Computed values

Q: What does rMS-RPBEl give for BaMnRuP2 (100) in I-4m2 (d_slab = 7.8 Å)?
A: The net magnetic moment μ is 0.54 Bohr magnetons per atom.